Computed values

| formula | symmetry | functional | shear modulus [GPa] | E-modulus [GPa] |
|---|---|---|---|---|
| LaSrTe2 | R-3m | PBEsol | 25 | 63 |
| ScAl7N8 | Cm | r2SCAN+rVV10 | 108 | 275 |
| Sn2BaNa | Amm2 | r2SCAN+rVV10 | 14 | 35 |
| MnRbTe2 | I-4m2 | r2SCAN | 10 | 26 |
| Sr2SeS | R-3m | r2SCAN+rVV10 | 33 | 82 |
| ordered InTe0.5S2.5 | P1 | r2SCAN+rVV10 | 10 | 27 |
| Y2BaO2 | I4/mmm | r2SCAN+rVV10 | 19 | 48 |
| Ni3K4O6 | P1 | r2SCAN+U | 18 | 48 |
| Sn2Al2O7 | C2/c | r2SCAN+rVV10 | 48 | 126 |
| Ca4GaSn3 | Pmm2 | r2SCAN | 29 | 71 |
| beta-HfB2O5 | - | r2SCAN | 147 | 367 |
| Ru4TaSc3 | Im-3m | r2SCAN | 90 | 233 |